r2SCAN+rVV10 run on clean W(110), reaction C5H13O2Si* → C3H7* + C2H6O2Si* at a full inhibitor layer of trimethoxy(propyl)silane (bound by Si(nPr)(OMe)3 → SiC5H13O2* + CH2O* + ½ H2; 2.0 per nm²), 1.48 nm² cell (remark: an unconfirmed saddle) finished: Si–C separation at the saddle point for the bond that breaks = 2.65 angstrom, lower limit on the imaginary-mode wavenumber at the TS = 110 1/cm
r2SCAN+rVV10 run on amorphous SiO2 with a surface F coverage of 4.1 nm⁻², etch step (*O)2SiF2 + CF3(g) → (*O)SiF2(CF3) + *O• (CF3• breaking the Si-O back bond, from the Si side), at a site with one Si that starts bonded to F at 1.56, F at 1.58, O at 1.60 and O at 1.61 Å, whose 1.61 Å bond breaks, 1.45 nm² cell (remark: one patch of a glass that a learned potential made; one site of one small amorphous model; the surface is metastable, as it has a lower form) finished: Si-C distance at the transition state (a bond that the reaction forms) = 1.94 Å, silicon–oxygen separation in the transition state for the bond that breaks = 2.15 angstrom
r2SCAN+rVV10 run on bare Co(0001), reaction SiMe3* → SiMe2* + Me* (further dissociation; following SiMe3(NMe2) → SiMe3* + NMe2*; the grafted Si is bonded to three Co of the surface), 0.84 nm² cell finished: transition-state interatomic distance of the Si–C bond broken in the reaction = 2.26 angstrom, lower bound on ν‡ (imaginary mode, absolute value) = 209 1/cm
r2SCAN+rVV10 run on otherwise H-covered 4H-SiC(000-1) with bilayer steps, reaction SiH4(g) → SiH3* + H* (dissociative adsorption; SiH3 goes to the C atom and H to the Si atom) at an atom of a step's edge and a top atom bonded to it (bare Si and bare C), 2.62 nm² cell finished: TS distance between the Si and C atoms that become bonded = 2.68 angstrom, TS distance between the H and Si atoms that become bonded = 1.76 angstrom, transition-state interatomic distance of the Si–H bond broken in the reaction = 1.60 angstrom, lower bound on ν‡ (imaginary mode, absolute value) = 150 1/cm